Relaxed structures from a DFT study of C substituting for Si at the coincidence interface of B20 CoSi(001) with bcc Ta(110)

They can include metastable forms and reference structures, such as a clean host or a free molecule. Learned potentials proposed many of the starting structures, and made any amorphous part.

A slab (CCo72Si71Ta60, net moment 0.1 μB), relaxed in r2SCAN with the first 39 atoms held:
204
Lattice="8.7644 0 0 -4.3822 13.1466 0 0 0 33.8" pbc="T T F"
Ta 6.814 1.23 13.277
Ta -1.591 9.248 13.339
Ta 3.39 11.872 13.288
Ta 4.036 1.223 13.378
Ta 3.067 3.836 13.383
Ta 2.211 6.533 13.435
Ta 4.35 9.303 13.417
Ta 0.177 3.867 13.487
Ta -0.606 6.578 13.462
Ta 0.454 11.748 13.495
Ta -2.513 11.923 13.483
Ta 1.081 1.313 13.595
Ta 1.364 9.167 13.582
Ta 6.048 3.891 13.677
Ta 5.11 6.6 13.748
Si 2.817 10.682 15.446
Co 3.883 13.135 15.395
Si 2.891 2.192 15.513
Si 7.485 2.252 15.464
Co -0.564 8.584 15.537
Si -1.36 10.786 15.483
Co -0.665 13.049 15.486
Co -0.596 4.449 15.643
Co 3.928 4.419 15.566
Co 3.657 8.494 15.574
Si -1.608 6.481 15.715
Si 2.978 6.429 15.796
Si -2.849 8.643 15.81
Si 1.626 13.064 15.751
Co 5.139 2.089 16.113
Si 1.641 4.307 16.11
Co 5.041 10.828 16.141
Si -2.804 13.02 16.169
Si 1.542 8.58 16.307
Co 0.722 10.879 16.324
Co 0.769 2.182 16.38
Si 5.997 4.259 16.387
Co 0.708 6.452 16.391
Co 5.092 6.525 16.558
C -2.444 11.801 6.168
Ta 3.205 0.272 6.409
Ta 5.058 10.181 6.417
Ta 6.002 0.032 6.481
Ta -0.801 2.637 6.524
Ta 2.069 2.739 6.532
Ta 5.047 2.663 6.526
Ta -2.564 7.733 6.542
Ta 0.282 7.821 6.531
Ta 3.196 7.811 6.542
Ta -0.686 10.518 6.497
Ta 2.27 10.457 6.494
Ta -4.21 13.074 6.49
Ta -1.707 5.211 6.56
Ta 4.134 5.237 6.573
Ta 1.21 5.273 6.553
Ta -2.446 11.808 8.628
Ta 1.11 1.314 8.736
Ta 6.956 1.303 8.742
Ta 0.47 11.823 8.696
Ta 3.4 11.775 8.71
Ta 4.044 1.35 8.81
Ta 0.204 3.928 8.816
Ta 6.041 3.931 8.841
Ta -0.713 6.544 8.849
Ta 2.214 6.56 8.841
Ta 4.213 9.11 8.827
Ta -1.614 9.156 8.765
Ta 1.299 9.172 8.759
Ta 3.125 3.948 8.851
Ta 5.146 6.531 8.86
Ta -0.558 10.519 11.045
Ta -4.296 13.139 11.044
Ta 1.48 13.104 11.032
Ta -0.835 2.601 11.092
Ta 2.076 2.578 11.12
Ta 1.201 5.245 11.142
Ta -3.457 10.506 11.069
Ta 2.346 10.476 11.097
Ta -1.426 13.102 11.057
Ta 5.021 2.631 11.164
Ta -1.719 5.211 11.221
Ta 4.154 5.273 11.211
Ta 6.144 7.831 11.162
Ta 0.321 7.895 11.156
Ta 3.243 7.875 11.165
Co 7.272 1.153 17.547
Co 2.925 1.187 17.606
Co -1.52 9.892 17.592
Co 2.903 9.937 17.633
Si 3.777 12.169 17.577
Si -0.594 3.414 17.743
Si 3.826 3.377 17.693
Si -0.619 7.78 17.745
Si -0.611 12.157 17.66
Co 2.9 5.481 17.781
Co -1.492 5.572 17.795
Si 3.767 7.795 17.814
Si 5.158 1.189 18.395
Si 5.132 9.98 18.429
Si 0.764 1.192 18.459
Si 0.742 9.973 18.483
Co -2.762 12.103 18.495
Co 1.662 12.098 18.534
Co 1.665 3.325 18.592
Co 6.013 3.325 18.582
Si 0.757 5.584 18.553
Si 5.143 5.583 18.623
Co 1.617 7.734 18.613
Co 6.025 7.738 18.665
Co -0.543 13.029 19.792
Co 3.818 13.031 19.775
Si 2.971 2.007 19.883
Si 7.338 2.008 19.868
Co 3.827 4.238 19.88
Co -0.547 4.253 19.883
Si 2.943 6.413 19.948
Co -0.57 8.679 19.862
Co 3.837 8.68 19.881
Si -1.447 10.801 19.859
Si 2.959 10.805 19.879
Si -1.421 6.423 19.966
Co 0.712 2.058 20.74
Si 1.593 4.206 20.734
Si 5.977 4.2 20.739
Si 1.573 8.612 20.732
Co 0.701 10.848 20.74
Si -2.793 12.98 20.662
Si 1.586 12.985 20.678
Co 5.099 2.063 20.75
Co 0.714 6.463 20.801
Co 5.084 6.472 20.813
Si -2.806 8.623 20.756
Co 5.097 10.86 20.753
Co 2.9 1.139 22.026
Co 7.288 1.15 22.022
Co 2.9 9.936 22.03
Si -0.602 3.386 22.097
Si 3.781 3.386 22.101
Co -1.486 5.537 22.07
Co 2.902 5.536 22.071
Si -0.613 7.791 22.113
Si 3.773 7.794 22.125
Co -1.485 9.937 22.05
Si -0.604 12.162 22.069
Si 3.773 12.167 22.073
Si 0.762 1.203 22.886
Si 5.153 1.202 22.889
Si 0.763 5.592 22.925
Si 5.15 5.597 22.933
Si 0.766 9.983 22.901
Si 5.14 9.99 22.922
Co -2.741 12.123 22.947
Co 1.635 12.117 22.942
Co 1.631 3.346 22.963
Co 6.017 3.346 22.966
Co 1.631 7.74 22.977
Co 6.02 7.758 23.007
Co -0.552 4.279 24.241
Co 3.839 4.275 24.241
Co -0.544 8.675 24.233
Co -0.551 13.046 24.215
Co 3.827 13.042 24.222
Si 2.947 2.034 24.296
Si 7.327 2.03 24.295
Si -1.44 6.432 24.328
Si 2.944 6.423 24.323
Co 3.833 8.673 24.251
Si -1.444 10.805 24.318
Si 2.944 10.797 24.316
Co 0.696 2.061 25.115
Co 5.078 2.055 25.117
Si 1.573 4.211 25.116
Si 5.965 4.205 25.127
Co 0.692 6.446 25.144
Si 1.578 8.609 25.13
Co 0.708 10.834 25.111
Si -2.803 12.998 25.081
Si 1.58 12.979 25.111
Co 5.084 6.44 25.15
Si -2.865 8.658 25.225
Co 5.081 10.851 25.157
Co 2.941 1.125 26.397
Co 7.321 1.14 26.399
Co -1.452 5.51 26.42
Co 2.927 5.489 26.407
Co -1.401 9.917 26.383
Co 2.928 9.87 26.439
Si 3.777 7.698 26.641
Si 3.79 12.148 26.602
Si 3.817 3.35 26.675
Si -0.566 3.363 26.678
Si -0.582 7.778 26.66
Si -0.558 12.122 26.664
Co 1.624 3.305 27.232
Co 6.005 3.292 27.241
Co -2.764 12.061 27.185
Co 1.622 12.075 27.246
Si 0.796 1.147 27.276
Si 5.179 1.131 27.284
Si 0.788 5.503 27.297
Si 5.154 5.467 27.309
Co 5.985 7.642 27.295
Co 1.603 7.682 27.251
Si 0.785 9.898 27.298

A slab (CCo72Si71Ta60, net moment 0.4 μB), relaxed in r2SCAN with the first 39 atoms held:
204
Lattice="8.7644 0 0 -4.3822 13.1466 0 0 0 33.8" pbc="T T F"
Ta 6.814 1.23 13.277
Ta -1.591 9.248 13.339
Ta 3.39 11.872 13.288
Ta 4.036 1.223 13.378
Ta 3.067 3.836 13.383
Ta 2.211 6.533 13.435
Ta 4.35 9.303 13.417
Ta 0.177 3.867 13.487
Ta -0.606 6.578 13.462
Ta 0.454 11.748 13.495
Ta -2.513 11.923 13.483
Ta 1.081 1.313 13.595
Ta 1.364 9.167 13.582
Ta 6.048 3.891 13.677
Ta 5.11 6.6 13.748
Si 2.817 10.682 15.446
Co 3.883 13.135 15.395
Si 2.891 2.192 15.513
Si 7.485 2.252 15.464
Co -0.564 8.584 15.537
Si -1.36 10.786 15.483
Co -0.665 13.049 15.486
Co -0.596 4.449 15.643
Co 3.928 4.419 15.566
Co 3.657 8.494 15.574
Si -1.608 6.481 15.715
Si 2.978 6.429 15.796
Si -2.849 8.643 15.81
Si 1.626 13.064 15.751
Co 5.139 2.089 16.113
Si 1.641 4.307 16.11
Co 5.041 10.828 16.141
Si -2.804 13.02 16.169
Si 1.542 8.58 16.307
Co 0.722 10.879 16.324
Co 0.769 2.182 16.38
Si 5.997 4.259 16.387
Co 0.708 6.452 16.391
Co 5.092 6.525 16.558
Ta -0.846 2.618 6.53
Ta 2.089 2.629 6.533
Ta 5 2.623 6.531
Ta 1.207 5.245 6.547
Ta 0.322 7.849 6.54
Ta -2.589 7.856 6.545
Ta 3.244 7.857 6.549
Ta -3.473 10.479 6.513
Ta -0.552 10.477 6.516
Ta 2.38 10.5 6.518
Ta -4.352 13.118 6.504
Ta -1.419 13.131 6.51
Ta 1.497 13.141 6.5
Ta -1.716 5.246 6.554
Ta 4.13 5.24 6.557
Ta 1.063 1.302 8.744
Ta 6.898 1.306 8.749
Ta -2.45 11.814 8.743
Ta 0.468 11.802 8.738
Ta 3.978 1.3 8.765
Ta 0.182 3.928 8.794
Ta 3.11 3.935 8.812
Ta 6.023 3.94 8.811
Ta -0.698 6.549 8.825
Ta 5.152 6.55 8.82
Ta 2.227 6.555 8.811
Ta -1.571 9.176 8.78
Ta 1.354 9.173 8.77
Ta 4.276 9.165 8.78
Ta 3.396 11.804 8.752
Ta 1.461 13.112 11.041
Ta 0.066 0.011 11.067
Ta -0.854 2.618 11.086
Ta 2.064 2.586 11.112
Ta 5.007 2.639 11.148
Ta 1.203 5.245 11.127
Ta 3.254 7.87 11.148
Ta -3.452 10.501 11.089
Ta -0.535 10.509 11.072
Ta 2.36 10.469 11.108
Ta -1.434 13.107 11.076
Ta -1.719 5.216 11.205
Ta 4.151 5.276 11.194
Ta 6.152 7.824 11.152
Ta 0.334 7.882 11.151
Co 7.271 1.152 17.547
Co 2.925 1.187 17.606
Co -1.519 9.894 17.592
Co 2.903 9.937 17.633
Si 3.777 12.168 17.578
Si -0.595 3.413 17.742
Si 3.826 3.376 17.692
Si -0.618 7.78 17.745
Si -0.611 12.158 17.662
Co 2.901 5.479 17.78
Co -1.49 5.572 17.794
Si 3.768 7.795 17.814
Si 5.158 1.187 18.396
Si 5.133 9.98 18.429
Si 0.764 1.191 18.459
Si 0.743 9.974 18.484
Co -2.762 12.102 18.497
Co 1.662 12.098 18.536
Co 1.666 3.323 18.591
Co 6.014 3.323 18.581
Si 0.757 5.584 18.552
Si 5.145 5.582 18.622
Co 1.617 7.736 18.613
Co 6.027 7.739 18.663
Co -0.545 13.028 19.796
Co 3.817 13.031 19.777
Si 2.971 2.006 19.884
Si 7.337 2.005 19.869
Co 3.829 4.237 19.878
Co -0.546 4.252 19.883
Si 2.945 6.412 19.944
Co -0.57 8.68 19.863
Co 3.835 8.681 19.881
Si -1.445 10.803 19.861
Si 2.957 10.806 19.882
Si -1.419 6.424 19.965
Co 0.709 2.053 20.738
Si 1.593 4.204 20.728
Si 5.978 4.197 20.74
Si 1.573 8.614 20.732
Co 0.703 10.85 20.745
Si -2.794 12.979 20.67
Si 1.585 12.985 20.681
Co 5.103 2.06 20.75
Co 0.716 6.465 20.799
Co 5.085 6.468 20.807
Si -2.804 8.625 20.753
Co 5.094 10.86 20.75
Co 2.906 1.142 22.026
Co 7.286 1.146 22.029
Co -1.477 9.942 22.046
Co 2.898 9.935 22.039
Si -0.605 3.378 22.095
Si 3.786 3.381 22.096
Co -1.477 5.536 22.065
Co 2.906 5.533 22.062
Si -0.608 7.793 22.118
Si 3.773 7.795 22.114
Si -0.607 12.166 22.077
Si 3.773 12.167 22.078
Si 0.764 1.196 22.885
Si 5.149 1.199 22.898
Co 1.635 3.334 22.94
Si 0.763 5.589 22.922
Si 5.159 5.585 22.926
Si 0.758 9.977 22.908
Si 5.143 9.987 22.907
Co 6.017 3.34 22.972
Co 1.626 7.739 22.981
Co 6.019 7.742 22.987
Co -2.75 12.122 22.953
Co 1.631 12.115 22.951
Co -0.551 4.266 24.237
Co 3.846 4.267 24.236
Co 3.84 8.674 24.248
Co -0.555 13.045 24.235
Co 3.833 13.043 24.234
Si 2.948 2.032 24.295
Si 7.323 2.026 24.307
Si -1.428 6.409 24.336
Si 2.985 6.429 24.27
Co -0.549 8.662 24.264
Si -1.441 10.809 24.305
Si 2.94 10.806 24.315
Si 1.588 4.226 25.047
Co 0.705 2.079 25.121
Co 5.072 2.06 25.14
Si 5.976 4.223 25.143
Co 5.098 6.439 25.137
Si -2.802 8.6 25.142
Si 1.577 8.579 25.132
Co 0.692 10.821 25.137
Co 5.079 10.835 25.141
Si -2.808 12.995 25.119
Si 1.568 12.971 25.115
Co 0.724 6.382 25.196
Co 7.3 1.115 26.411
Co 2.91 1.172 26.423
Co 2.99 5.527 26.369
Co -1.45 9.92 26.417
Co 2.924 9.878 26.418
Co -1.375 5.495 26.463
Si -0.624 3.28 26.636
Si 3.794 3.379 26.676
Si -0.586 7.805 26.655
Si 3.829 7.759 26.679
Si 3.803 12.127 26.684
Si -0.586 12.157 26.666
C 1.239 5.587 26.943
Co 1.53 3.64 27.193
Co 1.608 7.488 27.179
Co -2.776 12.11 27.25
Co 1.603 12.055 27.242
Si 5.157 1.12 27.3
Si 0.783 1.198 27.29
Co 5.977 3.295 27.26
Si 5.218 5.525 27.314
Co 6.007 7.709 27.276
Si 0.799 9.861 27.295
Si 5.174 9.927 27.307

A slab (CCo72Si71Ta60, net moment 0.4 μB), relaxed in r2SCAN with the first 39 atoms held:
204
Lattice="8.7644 0 0 -4.3822 13.1466 0 0 0 33.8" pbc="T T F"
Ta 6.814 1.23 13.277
Ta -1.591 9.248 13.339
Ta 3.39 11.872 13.288
Ta 4.036 1.223 13.378
Ta 3.067 3.836 13.383
Ta 2.211 6.533 13.435
Ta 4.35 9.303 13.417
Ta 0.177 3.867 13.487
Ta -0.606 6.578 13.462
Ta 0.454 11.748 13.495
Ta -2.513 11.923 13.483
Ta 1.081 1.313 13.595
Ta 1.364 9.167 13.582
Ta 6.048 3.891 13.677
Ta 5.11 6.6 13.748
Si 2.817 10.682 15.446
Co 3.883 13.135 15.395
Si 2.891 2.192 15.513
Si 7.485 2.252 15.464
Co -0.564 8.584 15.537
Si -1.36 10.786 15.483
Co -0.665 13.049 15.486
Co -0.596 4.449 15.643
Co 3.928 4.419 15.566
Co 3.657 8.494 15.574
Si -1.608 6.481 15.715
Si 2.978 6.429 15.796
Si -2.849 8.643 15.81
Si 1.626 13.064 15.751
Co 5.139 2.089 16.113
Si 1.641 4.307 16.11
Co 5.041 10.828 16.141
Si -2.804 13.02 16.169
Si 1.542 8.58 16.307
Co 0.722 10.879 16.324
Co 0.769 2.182 16.38
Si 5.997 4.259 16.387
Co 0.708 6.452 16.391
Co 5.092 6.525 16.558
Ta -0.846 2.618 6.53
Ta 2.088 2.63 6.534
Ta 4.999 2.624 6.531
Ta 1.206 5.246 6.548
Ta 0.322 7.85 6.54
Ta -2.59 7.857 6.545
Ta 3.244 7.858 6.549
Ta -3.473 10.48 6.512
Ta -0.552 10.478 6.516
Ta 2.38 10.501 6.518
Ta -4.352 13.118 6.504
Ta -1.419 13.131 6.51
Ta 1.496 13.142 6.5
Ta -1.716 5.247 6.554
Ta 4.129 5.241 6.558
Ta 1.063 1.302 8.744
Ta 6.898 1.306 8.749
Ta -2.45 11.814 8.743
Ta 0.468 11.802 8.738
Ta 3.977 1.3 8.764
Ta 0.182 3.928 8.794
Ta 3.11 3.935 8.812
Ta 6.023 3.94 8.811
Ta -0.698 6.55 8.825
Ta 2.227 6.556 8.811
Ta 5.152 6.55 8.82
Ta -1.571 9.176 8.78
Ta 1.354 9.173 8.77
Ta 4.275 9.166 8.78
Ta 3.396 11.804 8.751
Ta 1.461 13.112 11.041
Ta 0.066 0.011 11.067
Ta -0.854 2.618 11.086
Ta 2.064 2.587 11.112
Ta 5.007 2.639 11.148
Ta 1.202 5.245 11.127
Ta 3.253 7.87 11.148
Ta -3.452 10.501 11.089
Ta -0.535 10.51 11.072
Ta 2.36 10.469 11.108
Ta -1.434 13.108 11.076
Ta -1.72 5.216 11.205
Ta 4.151 5.276 11.195
Ta 6.152 7.824 11.152
Ta 0.334 7.883 11.151
Co 7.272 1.154 17.548
Co 2.925 1.188 17.608
Co -1.518 9.895 17.591
Co 2.904 9.938 17.632
Si 3.778 12.17 17.578
Si -0.595 3.413 17.744
Si 3.826 3.376 17.694
Si -0.618 7.78 17.743
Si -0.61 12.159 17.662
Co 2.9 5.478 17.78
Co -1.49 5.57 17.794
Si 3.768 7.795 17.813
Si 5.158 1.19 18.398
Si 5.133 9.98 18.427
Si 0.764 1.193 18.461
Si 0.745 9.975 18.482
Co -2.761 12.106 18.498
Co 1.662 12.102 18.535
Co 1.665 3.324 18.596
Co 6.014 3.324 18.584
Si 0.757 5.582 18.553
Si 5.144 5.58 18.621
Co 1.617 7.733 18.611
Co 6.028 7.738 18.658
Co -0.544 13.032 19.796
Co 3.818 13.034 19.779
Si 2.971 2.008 19.89
Si 7.339 2.009 19.874
Co 3.826 4.236 19.882
Co -0.545 4.251 19.887
Si 2.942 6.409 19.945
Co -0.567 8.681 19.858
Co 3.834 8.681 19.877
Si -1.443 10.805 19.855
Si 2.959 10.809 19.877
Si -1.421 6.422 19.963
Co 0.71 2.057 20.748
Si 1.592 4.202 20.739
Si 5.976 4.197 20.742
Si -2.806 8.626 20.741
Si 1.576 8.613 20.728
Co 0.706 10.854 20.739
Co 5.095 10.864 20.744
Si -2.793 12.984 20.671
Si 1.589 12.989 20.682
Co 5.101 2.064 20.757
Co 0.717 6.46 20.799
Co 5.082 6.463 20.802
Co 2.903 1.146 22.034
Co 7.29 1.15 22.034
Co -1.474 9.944 22.032
Co 2.904 9.94 22.03
Si -0.6 3.383 22.108
Si 3.778 3.383 22.11
Co -1.48 5.532 22.067
Co 2.9 5.532 22.072
Si -0.603 7.792 22.101
Si 3.766 7.788 22.108
Si -0.602 12.173 22.068
Si 3.776 12.171 22.08
Si 0.765 1.197 22.9
Si 5.153 1.206 22.9
Si 0.764 5.588 22.93
Si 5.145 5.584 22.923
Co 6.019 7.736 22.95
Si 0.772 9.981 22.896
Si 5.14 9.987 22.898
Co 1.63 3.342 22.974
Co 6.016 3.348 22.978
Co 1.631 7.74 22.976
Co -2.752 12.117 22.951
Co 1.638 12.118 22.954
Co -0.537 8.666 24.232
Co 3.83 8.663 24.235
Co -0.542 13.049 24.229
Co 3.834 13.037 24.248
Si 2.944 2.031 24.315
Si 7.328 2.033 24.305
Co -0.553 4.278 24.256
Co 3.834 4.276 24.255
Si -1.435 6.425 24.312
Si 2.938 6.419 24.323
Si -1.398 10.818 24.253
Si 2.952 10.796 24.318
Si -2.8 8.621 25.05
Co 0.694 2.05 25.137
Co 5.081 2.063 25.141
Si 1.57 4.204 25.13
Si 5.959 4.228 25.136
Co 5.087 6.468 25.136
Si 1.59 8.615 25.141
Co 0.715 10.828 25.121
Si -2.802 12.96 25.117
Si 1.583 12.979 25.126
Co 0.689 6.448 25.153
Co 5.105 10.774 25.182
Co 2.926 1.107 26.414
Co 7.318 1.15 26.413
Co 2.918 5.501 26.423
Co -1.472 5.557 26.436
Co -1.391 9.917 26.359
Co 3.005 9.884 26.453
Si 3.757 7.67 26.644
Si 3.799 12.185 26.647
Si -0.585 3.388 26.671
Si 3.804 3.358 26.687
Si -0.59 7.771 26.679
Si -0.55 12.142 26.67
C -3.142 9.977 26.936
Co 1.604 3.286 27.249
Co 5.913 8.034 27.196
Co -2.772 11.875 27.17
Si 0.802 1.09 27.292
Si 5.177 1.157 27.304
Co 5.99 3.34 27.257
Si 0.775 5.503 27.31
Si 5.164 5.578 27.301
Co 1.593 7.685 27.262
Si 0.835 9.915 27.306
Co 1.628 12.092 27.265
